DFT results

- ScNbIn₂ (space group P4/mmm): r²SCAN formation energy -0.3 eV per atom
- Gd₄Ni₃Ru₃Ga₂ (space group R-3m): r²SCAN formation energy -0.4 eV per atom
- Sr4Be3Si3F2 (space group R3m): r²SCAN formation energy -1.3 eV per atom
- Tl₂CuMnFeTe₄ (space group P4₂22): r2SCAN+rVV10 formation energy -0.3 eV per atom
- Sr2GdRuO6 (space group I4/m): r²SCAN formation energy -2.7 eV per atom
- CaAuSb (space group P6₃mc): r²SCAN formation energy -0.9 eV per atom
- Lu2ZrO5 (space group C2/m): r²SCAN formation energy -3.7 eV per atom
- KNd₂NiO₅ (space group P2₁/c): r2SCAN+U formation energy -2.6 eV per atom